PBEsol (partly with r2SCAN force constants) + T-matrix and Boltzmann transport run on GaN, substitutional fluorine on the nitrogen site (F_N), +2 charge state, 1 × 10²⁰ defects per cm³, at 300 K within the relaxation time approximation, excluding scattering by free carriers (remark: the same calculation in r2SCAN missed its lab check on dopants that give free carriers; the defect's scattering is probably a little low) finished: phonon frequency at 50% cumulative lattice thermal conductivity = 2.0 THz, phonon mean free path (MFP) at which cumulative κ reaches 50% of the total = 1000 nm
ωB97M-V//PBE0-D3(BJ) run on gas-phase reaction TiEt(NMe2)3 → TiH(NMe2)3 + C2H4 (remark: not checked against measurements) finished: reaction enthalpy change, ΔH_rxn (298 K) = 116.2 kJ mol⁻¹, ΔG (298 K, 1 bar) = 73 kJ mol⁻¹, ΔG (500 K, 1 bar) = 43 kJ mol⁻¹, ΔG (700 K, 1 bar) = 12 kJ mol⁻¹